Calculated properties

Calculations on tetragonal Al2CoLaLi (space group P4/mmm) with SevenNet-l3i5 (machine-learned potential) yield a mean atomic volume of 19 Å3/atom.

With BEEF-vdW, we obtain for rhombohedral AuScSe2 (space group R-3m) a mean atomic volume of 27 Å3/atom.